- reaction Ru(CH2CHCHCH2)(PhEt)* → Ru(cyclo[C(CHCH3)CHCHCHCHCH])(CH2CHCHCH2)* + H* on Ru(0001) precovered with 7.5 NH per nm², 1.59 nm² cell, PhEt: ethylbenzene: harmonic transition-state theory on r2SCAN+rVV10//rev-vdW-DF2 (remark: the same calculation in rev-vdW-DF2 missed its lab check on clean surfaces' barriers; may be too fast, as any rise to the separated fragments isn't counted) log10 of the forward rate constant in s⁻¹ (200 °C) 6.1, log10 of the forward rate constant in s⁻¹ (300 °C) 7.3, log10 of the forward rate constant in s⁻¹ (400 °C) 8.1, log10 of the reaction probability per collision from the gas (300 °C, if the layer doesn't block it) 0.0
- adsorbed H2 + adsorbed F → adsorbed HF + adsorbed H over Mo(110): harmonic transition-state theory on r2SCAN+rVV10//rev-vdW-DF2 (remark: the same calculation in rev-vdW-DF2 missed its lab check on barriers; probably too high; only an estimate, as no saddle converged) log10 of the forward rate constant in s⁻¹ (200 °C, per site at unit coverages) 5.1, log10 of the forward rate constant in s⁻¹ (300 °C, per site at unit coverages) 6.7, log10 of the forward rate constant in s⁻¹ (400 °C, per site at unit coverages) 7.8, log10 of the backward rate constant in s⁻¹ (300 °C, per site at unit coverages) 12.9